Computed values

LuAgSe2 [Pnma] by HSE06 → calculated electronic band gap 2.6 eV